[PBEsol (partly with r²SCAN force constants) + T-matrix and Boltzmann transport] ZnInGaO4 (indium gallium zinc oxide) (R3m), indium vacancies, ordered model, charge -3, no free-carrier scattering, 1e20 defects/cm³, 300 K, relaxation-time approximation (remark: the same calculation in r2SCAN missed its lab check on dopants that give free carriers; the defect's scattering is probably a little low; the real, disordered material conducts heat much less well; a lower structure may have been missed; this charge state may not be the stable one): mean free path below which phonons carry 50% of the heat = 180 nm